Simulation summary

According to r2SCAN, Nb3Rh2Au (P4/mmm) has a closest Nb–Rh contact distance of 2.76 Å and a nearest-neighbour Au–Au distance of 2.84 Å.
According to r²SCAN+rVV10 shifted to the HSE06 gap, CsK3Na2As2 (P3m1) has a long-wavelength index of refraction of 2.57, an electronic dielectric constant of 6.61, an index of refraction n for 589 nm light of 3.41, a long-wavelength Δn of 0.043, a birefringence at a wavelength of 589 nm of 0.173 and a direct absorption onset at α = 1 μm⁻¹ of 1.02 eV.
According to r2SCAN, C15 TaBe2 has a 11 component of the elastic stiffness tensor in Voigt notation of 338 GPa, a 12 component of the elastic stiffness tensor in Voigt notation of 92.0 GPa and a 44 component of the elastic stiffness tensor in Voigt notation of 142 GPa.
According to r²SCAN+U, CuPd3O6 (P1) has a magnetic moment at the Cu site of 0.64 μ_B.
According to r2SCAN, VNi15In4 (P4/mmm) has a V-3d N(EF) per eV per V atom of 0.34, a Ni-3d N(EF) per eV per Ni atom of 0.65, an In-5s N(EF) per eV per In atom of 0.082 and an In-5p N(EF) per eV per In atom of 0.13.
According to r²SCAN+rVV10, CsGdHgS3 (Cmcm) has a cesium 5p occupation number per atom of 6.0, a barycentre of the filled part of the Cs 5p band referenced to the valence band edge Ev of -7.67 eV, a gadolinium 5d occupation number per atom of 1.8, a gadolinium 4f occupation number per atom of 7.1, a barycentre of the filled part of the Gd 4f band referenced to the valence band edge Ev of -4.04 eV and a mercury 5d occupation number per atom of 9.9.
At the r²SCAN+rVV10 level, Ba4TiAs4 (P42/nmc) shows an electric field gradient Vzz at Ba of 4.08 ×10²¹ V/m², an EFG asymmetry (Ba) of 0.57, a magnitude of e²qQ/h at the Ba site of 23.3 MHz, a highest Ba NQR frequency of 12.3 MHz, an electric field gradient Vzz at Ti of 1.06 ×10²¹ V/m² and an EFG asymmetry (Ti) of 0.00.
According to r²SCAN+rVV10, Ca4BiSbI2 (P2/m) has a mean Bader effective charge QB of Ca of 1.44 e, a mean Bader effective charge QB of Bi of -1.96 e, a mean Bader effective charge QB of Sb of -2.01 e and a mean Bader effective charge QB of I of -0.89 e.
According to r2SCAN, Ba2Zn7F18 (P-1) has an electric field gradient Vzz at Ba of 2.35 ×10²¹ V/m², an EFG asymmetry (Ba) of 0.90, a magnitude of e²qQ/h at the Ba site of 13.4 MHz and a highest Ba NQR frequency of 7.55 MHz.
According to r2SCAN, cubic ReO3 (Pm-3m) has a formation energy of -1.76 eV per atom. Experiment gives it a formation enthalpy of -620 kJ/mol (298 K).
At the r2SCAN level, Ni3CrSe4 (P-43m) shows a closest Cr–Se contact distance of 2.32 Å and a closest Ni–Se contact distance of 2.33 Å.
According to r²SCAN+rVV10, Mo3Te2Se2S2 (P3m1) has a formation energy of -0.62 eV per atom.
At the r2SCAN level, Hf2Ru3Ga2 (C2/m) shows a real part ε1 of the complex permittivity for 633 nm light of 13 and an optical dielectric constant (imaginary part, 633 nm) of 20.
At the r2SCAN level, VCu5Al2 (P4/mmm) shows an electric field gradient Vzz at V of -0.05 ×10²¹ V/m², an EFG asymmetry (V) of 0.00, a magnitude of e²qQ/h at the V site of 0.068 MHz and a highest V NQR frequency of 0.015 MHz.
According to r²SCAN+rVV10, HgC2NH2I2 (P-1) has an electron density-of-states effective mass of 5.4 mₑ, a CB effective density of states at 300 K of 3.1e+20 cm^-3, an energy difference between the first and second conduction bands of 0.23 eV, a mh of 2.1 mₑ, a hole DOS effective mass of 2.5 mₑ and an effective density of states in the valence band at 300 K of 1e+20 cm^-3.
According to r2SCAN, Ba2ThIrO6 (Fm-3m) has an unscreened Drude ħω_p of 1.86 eV, a lowest plasmon energy ħω_pl of 0.85 eV, a width of the transparency window above the plasmon of 1.89 eV, an absorptance averaged over the solar spectrum in the opaque limit of 83 %, a luminous transmittance T_lum for a 10 nm thin film of 91 % and an average imaginary part of the interband relative permittivity (800–2500 nm) of 0.02.